Computed values

r2SCAN meta-GGA gives a neutral vacant tungsten site (VW) in orthorhombic WNi2 [Immm, No. 71] (27 atoms/cell) a N(E) within ~0.4 eV of EF of 0.659 states/eV per atom.
r²SCAN+SOC predicts that a neutral vacant nitrogen site (VN) (next to 2 Hf and 4 Ti) in tetragonal ordered Hf0.75Ti0.25N [P4/mmm, No. 123] (32 atoms/cell) has a N(E) within ~0.4 eV of EF of 0.333 states/eV per atom.
r2SCAN meta-GGA predicts that cubic ZrAl3 has a N(E) within ~0.4 eV of EF of 0.403 states/eV per atom.
r²SCAN+SOC gives substitutional gallium on the indium site (GaIn) in rhombohedral Ti2InN [R-3m, No. 166] (1/7 substitution) a N(E) within ~0.4 eV of EF of 0.528 states/eV per atom.